Simulation summary

compound & symmetry & system & theory & density of states N(E) averaged over approximately EF ± 0.2 eV [states/eV per atom] \\
\hline
Pd3PtW2 & - & thin (110)-oriented layer, ≈9-Å-thick layer with the outermost Pd substituted by Ag, indices in the ordered crystal's lattice basis & HSE06 & 0.402 \\
RhHf3S6(11-20) surface & R-3 & d_slab = 6.1 Å & HSE06 & 0.280 \\
Ta2Ti(110) surface & I4/mmm & d_slab = 9.3 Å & PBEsol+SOC & 1.485 \\
BaAuGa2 & R-3m & (11-20) surface, 6.6 Å film & PBEsol & 0.544 \\